With HSE06, we obtain for tetragonal CaCu$_2$Ge$_2$ (I4/mmm) (remark: not checked against measurements) a total Fermi surface area, summed over both spins of 24.4 Å⁻², a v$_F$ (Fermi-surface average) of 10.6 ×10⁵ m/s and a DOS at E$_F$ of 0.250 states/(eV atom).
Calculations on dissociative electron attachment to gas-phase MoH(CO) yielding Mo(CO)⁻ + H with PBE0-D3(BJ)//ωB97X-D3(BJ) (remark: not checked against measurements; a ground state's spin is unsure) yield a thermochemical threshold at 0 K of 1.93 eV.
With r²SCAN+rVV10, we obtain for single S atom adsorbed on an a-Al$_2$O$_3$ slab bearing 7.2 OH per square nanometre (areal density of adsorbates: 0.90 nm⁻²) (remark: not checked against measurements; one small patch, and a learned potential made the glass; the surface is metastable, as it has a lower form; at best metastable, as a reacted form is lower in r2SCAN+rVV10) an adsorption energy (negative if bound) of -1.55 eV.
Calculations on interstitial molecular O$_2$ in amorphous In-Ga-Zn-O with In:Ga:Zn of 1:1:2 (E$_F$ at the CBM, relative to O$_2$ gas) with r2SCAN (remark: a learned potential made the glass; not checked against measurements, and a related check on crystals missed; without dispersion) yield a σ(E$_f$) across void-adjacent sites for q = 0 of 0.42 eV, a σ(E$_f$) across void-adjacent sites for q = -1 of 0.50 eV and a σ(E$_f$) across void-adjacent sites for q = -2 of 0.62 eV.
With ωB97M-V/SMD//B3LYP-D4, we obtain for Nb–N bond cleavage in NbO(OH)2-NHNbO(OH)2 (a cluster model of the oxidized niobium nitride surface) by F⁻ in aqueous solution (3 additional explicit H₂O, etchant at 1 mol L⁻¹, path starting with binding of the new group at the metal center) (remark: this method missed its lab check; the vibrations don't confirm a saddle; the metal has fewer neighbors than in many solids, so may react far more easily than its film; the metal may hold too few waters; ωB97M-V's barriers on metals are below measured ones; forms with a further bridge, which can be much lower, were left out) a Gibbs free energy of activation ΔG‡ at 25 °C for the greatest climb from the reactants or any previously reached minimum of 53.5 kJ mol⁻¹ and a lg(k/s⁻¹) per bond from Eyring theory at 25 °C and c(etchant) = 1 mol/L of 3.4.
With HISS + one-dimensional multiphonon theory with HSE06 coupling, we obtain for $\mathrm{V_{N}}$-$\mathrm{H_{i}}$ in wurtzite GaN (P6$_3$mc) (spin state with total moment 0 μB for defect charge +2 and 1 μB for defect charge +1) (remark: one charge is never the lowest (negative U); one vibration describes it poorly; from an extrapolated curve; near or past the s-wave limit, so it only shows fast capture; such values missed their lab check badly, and real capture can be far faster) a σ$_n$ (direct multiphonon, 300 K, q = +2) of 2e-12 cm².
With r²SCAN ΔSCF on r²SCAN+rVV10 geometries, we obtain for a Xe atom (bonded to Ru of the surface) of reacted XeF2 (split into Xe (on Ru) and 2 × F (on Ru)) on (2×2)-O_hcp/Ru(0001) at θ_O = 0.25 (adsorbed at an areal density of 0.99/nm²) (remark: not checked against measurements; other products may be lower) a Xe 3d5/2 BE shift from Xe with 2 bonded F neighbors in XeF$_2$ vapor (WF of the adsorbate-free surface added) of -4.45 eV, an initial-state Xe 3d5/2 binding energy shift (vs. Xe bound to 2 F in gaseous XeF$_2$, work function of the adsorbate-free surface added) of -2.02 eV and a screening contribution to the Xe 3d5/2 binding energy shift with respect to Xe bound to 2 F in gaseous XeF$_2$, with the work function of the adsorbate-free surface added of -2.43 eV.
With HSE06-D3(BJ)//r²SCAN+rVV10, we obtain for the reaction AsH3(g) → AsH2* + H* (dissociative adsorption; AsH2 goes to the Ga atom and H to the P atom) at the two atoms of one dimer (bare Ga and bare P) on bare GaP (001) slab with a mixed-dimer 2×4 reconstruction (2.36 nm² simulation cell) (remark: r2SCAN+rVV10 missed its lab check on barriers) an activation barrier relative to the adsorbed state of 0.85 eV, a TS energy vs. separated reactants of 0.19 eV and a barrier for the reverse reaction of 1.44 eV.
With r²SCAN on r²SCAN+rVV10 geometries, we obtain for intact adsorbed HfF4 on OH/H-terminated Si(100)-(2×1) (one of each per dimer, all OH on the same side of the dimer row) (adsorbed at an areal density of 0.85/nm²) a ΔE$_{vac}$ relative to the adsorbate-free surface of 0.89 eV.
Calculations on the gas-phase abstraction Ru(dmbd)(CO)3 + CH3 → Ru(CH3C(CH2)C(CH2)CH2)(CO)3 + CH4 (dmbd: 2,3-dimethylbutadiene) with PBE0-D3(BJ)//ωB97X-D3(BJ) (remark: the same calculation in ωB97M-V missed its lab check on transition metals' reaction enthalpies) yield an enthalpy of reaction at 298 K of -50.6 kJ mol⁻¹.
With ωB97M-V//ωB97X-D3(BJ), we obtain for the reaction LaHCl$_2$⁺(g) → LaCl$_2$(g) + H⁺(g) (remark: not checked against measurements) a dissociation energy at 0 K of 7.65 eV.
Calculations on the reaction O-H* + Ru(cymene)(chd) → O-Ru(cymene)(chd·H)* (Ru(cymene)(chd) = (1,3-cyclohexadiene)(p-cymene)ruthenium) at a full inhibitor layer of (dimethylamino)trimethylsilane (bound by SiMe3(NMe2) + H* → SiC3H9* + C2H7N; 2.8 per nm²), less one molecule per cell, on OH-terminated amorphous SiO$_2$ (4.1 OH nm⁻²) (1.45 nm² periodic slab model) with ωB97M-V//r²SCAN+rVV10 (remark: not checked against measurements; an unconfirmed saddle; one patch of a glass that a learned potential made; the slab has a lower form) yield an apparent activation energy relative to the separated reactants of 0.06 eV, an activation energy from the adsorbed state of 1.12 eV and an inhibitor-induced shift in transition-state energy (inhibited minus uninhibited surface, each at its best site) of 0.82 eV.